First-principles data

Ca2PtO4 (space group Pbam), neutral oxygen monovacancy (V_O) (next to 4 Ca and 1 Pt), relative to the pure elements, supercell of 28 atoms; DFT-r2SCAN; formation energy: 3.83 eV
TiNi4Au (space group F-43m), neutral Ni-on-Ti antisite, 24-atom cell, from the pure elements; PET-OMat-S (machine-learned potential); formation energy: 3.03 eV